Simulation summary

| compound | symmetry | case | method | remark | electron affinity (EA) [eV] |
|---|---|---|---|---|---|
| monoclinic SrAuSbTe3(010) | P21/m | 6.6 Å thick film | DFT-PBEsol | - | 3.79 |
| orthorhombic MgCdSSe(010) | Pmc21 | 21.5 Å thick film | vdW-DF-cx | - | 4.47 |
| monoclinic Ga2S2Te(010) | Cc | 13.9 Å thick film | DFT-PBEsol | - | 4.47 |
| monoclinic SnTiO3(010) | P21/m | 5.6 Å thick film | DFT-PBEsol | - | 3.07 |
| monoclinic SnPt3S4Se4 | Cm | sheet, number of layers: 1 | rVV10 | doubtful | 4.93 |
| tetragonal Cs2CuBrCl6(100) | I4/mmm | 7.5 Å thick film | DFT-PBEsol | - | 5.79 |
| Zn2WO4 | C2/c | (001) surface, 6.5 Å film | DFT-HSE06 | doubtful: the cells may differ in a second way, such as a distortion that only some of them made, so their differences needn't come from the stated change | 2.90 |
| tetragonal CsAuC2(110) | P4/mmm | 6.7 Å thick film | DFT-HSE06 | - | 2.11 |
| tetragonal Ca4BiTe2I(100) | I4/mmm | 6.3 Å thick film | DFT-PBEsol | - | 2.96 |
| monoclinic SrGeN2(001) | P21/c | 13.1 Å thick film | HSE12s+SOC | - | 1.29 |
| monoclinic CuSnBiSe3(010) | P21/m | 8.1 Å thick film | BEEF-vdW | - | 4.55 |
| ScI3 | - | sheet | DFT-PBEsol | - | 4.08 |
| CaBi2F8 | I4/mmm | (101) surface, 10.0 Å film | WC | - | 3.48 |
| monoclinic Li2HgHF6(100) | C2/m | 11.2 Å thick film | DFT-r2SCAN | - | 7.90 |
| orthorhombic MgZnSe2(100) | Pmn21 | 10.2 Å thick film | vdW-DF-cx | - | 3.53 |
| trigonal ScAg2InO4(10-10) | P-3m1 | 11.2 Å thick film | DFT-PBEsol | - | 4.71 |
| tetragonal In2Ga3Sb5(100) | I-4m2 | 4.4 Å thick film | DFT-HSE06 | - | 3.78 |
| tetragonal Ta2VO6(100) | P42/mnm | 4.8 Å thick film | DFT-PBEsol | not the ground state | 4.54 |
| orthorhombic RbNa2AuO2(010) | Pnnm | 10.1 Å thick film | DFT-HSE06 | - | 0.81 |
| orthorhombic Cu2HgSiS2Se2(110) | Fmm2 | 5.6 Å thick film | DFT-PBEsol | - | 4.96 |
| InAsS3 | - | sheet | HSEsol | - | 4.65 |
| cubic Rb2PtH6(110) | Fm-3m | 6.0 Å thick film | sX-LDA | - | 1.26 |
| RhPCl2 | - | arsenic substituting for phosphorus (AsP) in a sheet, 1 out of 9 | DFT-PBEsol | doubtful | 5.04 |
| tetragonal AlB2N2P(100) | I-4m2 | 7.4 Å thick film | r2SCAN+D3(BJ)-ATM | - | 4.13 |
| rhombohedral LaYGeSe(11-20) | R3m | 4.2 Å thick film | DFT (LDA) | - | 3.32 |
| LiFeSn2O6 | C2/c | (001) surface, 11.0 Å film | DFT-HSE06 | not the ground state | 4.88 |
| rhombohedral RbLi2InCl6(11-20) | R-3 | 6.4 Å thick film | vdW-DF-C09 | - | 3.79 |
| hexagonal KZnP(11-20) | P-6m2 | 10.1 Å thick film | DFT-HSE06 | - | 2.19 |
| monoclinic Cu2CdGeS3Se(010) | Cm | 11.7 Å thick film | mBEEF | - | 4.58 |
| triclinic InSeO3F(010) | P-1 | 12.4 Å thick film | DFT-r2SCAN | - | 4.09 |
| KBiO2 | C2/c | (100) surface, 15.9 Å film | DFT (LDA) | - | 3.59 |
| rhombohedral CdPbO3(0001) | R-3 | 10.0 Å thick film | DFT-r2SCAN | - | 5.67 |